Simulation summary

## Mg38GeO40 (space group I4/m)
HSE06 hybrid DFT results
cell volume per atom: 9.4 Å3/atom

## Al4Au2Os2Co (space group I4/mmm, #139)
r2SCAN meta-GGA results
cell volume per atom: 14.0 Å3/atom

## Sr3GdB3O9 (space group R-3, #148)
HSE06 hybrid DFT results
cell volume per atom: 13.4 Å3/atom

## Ni7Sc2O10 (space group P-1)
r²SCAN+U results
cell volume per atom: 9.9 Å3/atom

## Ti2Th2La2TlCsO12 (space group P4mm, #99)
r2SCAN meta-GGA results
cell volume per atom: 15.8 Å3/atom

## Al4PbBaB4O14 (space group Amm2, #38)
r2SCAN meta-GGA results
cell volume per atom: 11.7 Å3/atom

## MgZn3O4 (space group P63mc)
r2SCAN meta-GGA results
cell volume per atom: 11.8 Å3/atom

## SnZn15S16 (space group I-43m, #217)
r²SCANh results
cell volume per atom: 20.3 Å3/atom